{"compound": "3C-SiC", "space_group": "F-43m", "system": "V on C's site, charge +3, V relaxed off the site, like an interstitial beside a vacancy, no free-carrier scattering, 1e20 defects/cm³", "method": "PBEsol (partly with r2SCAN force constants) + T-matrix and Boltzmann transport", "remark": "the same calculation in r2SCAN missed its lab check on dopants that give free carriers; may not be converged in the phonon mesh", "lattice thermal conductivity at 300 K (with only the defect's mass change) [W/(m K)]": 274}
{"compound": "beta-Ga₂O₃", "space_group": "C2/m", "system": "substitutional N impurity at the O site, three-coordinate oxygen site bonded to two tetrahedral gallium atoms, defect charge -1, scattering by free carriers excluded, orientationally averaged", "method": "PBEsol (partly with r2SCAN force constants) + T-matrix and Boltzmann transport", "remark": "the same calculation in r2SCAN missed its lab check on dopants that give free carriers; the defect's scattering is probably a little low", "lattice thermal conductivity at 300 K (1e17 defects/cm³) [W/(m K)]": 17.0, "lattice thermal conductivity at 300 K (1e18 defects/cm³) [W/(m K)]": 17.0, "lattice thermal conductivity at 300 K (1e19 defects/cm³) [W/(m K)]": 16.9, "lattice thermal conductivity at 300 K (1e20 defects/cm³) [W/(m K)]": 16.4, "lattice thermal conductivity at 300 K (1e21 defects/cm³) [W/(m K)]": 13.5}
{"compound": "ZnInGaO₄ (zinc indium gallium oxide)", "space_group": "R3m", "system": "substitutional La impurity at the Zn site, ordered structure, charge state +1, phonon-carrier scattering neglected, defect concentration 1×10²⁰ cm⁻³, directionally averaged", "method": "HSE06 (partly with r2SCAN force constants) + T-matrix and Boltzmann transport", "remark": "the same calculation in r2SCAN missed its lab check on dopants that give free carriers; the defect's scattering is probably a little low; the real, disordered material conducts heat much less well", "lattice thermal conductivity at 300 K (with only the defect's force-constant change) [W/(m K)]": 16.9}
{"compound": "alpha-Al₂O₃", "system": "substitutional Mo impurity at the Al site, q = +3, defect density 1×10²⁰ cm⁻³, without phonon-carrier scattering, orientational average", "method": "PBEsol (partly with r2SCAN force constants) + T-matrix and Boltzmann transport", "remark": "the same calculation in r2SCAN missed its lab check on dopants that give free carriers; may not be converged in the phonon mesh", "lattice thermal conductivity at 300 K (with only the defect's mass change) [W/(m K)]": 29.5}
{"compound": "β-Si₃N₄", "system": "substitutional Ge impurity at the Si site, charge state -2, off-site Ge (interstitial–vacancy-like), free-carrier scattering neglected, defect concentration 1×10²⁰ cm⁻³, directionally averaged", "method": "PBEsol (partly with r2SCAN force constants) + T-matrix and Boltzmann transport", "remark": "the same calculation in r2SCAN missed its lab check on dopants that give free carriers; may not be converged in the phonon mesh; this method makes the pure crystal's conductivity far too high", "lattice thermal conductivity at 300 K (with only the defect's mass change) [W/(m K)]": 103}
{"compound": "AlN (aluminum nitride)", "system": "substitutional Be impurity at the Al site, q = -1, defect density 1×10²⁰ cm⁻³, without phonon-carrier scattering, orientational average", "method": "PBEsol (partly with r2SCAN force constants) + T-matrix and Boltzmann transport", "remark": "the same calculation in r2SCAN missed its lab check on dopants that give free carriers; the defect's scattering is probably a little low", "lattice thermal conductivity at 300 K (free paths limited by boundaries to 20 nm) [W/(m K)]": 30.9, "lattice thermal conductivity at 300 K (free paths limited by boundaries to 100 nm) [W/(m K)]": 75.3, "lattice thermal conductivity at 300 K (free paths limited by boundaries to 1000 nm) [W/(m K)]": 154}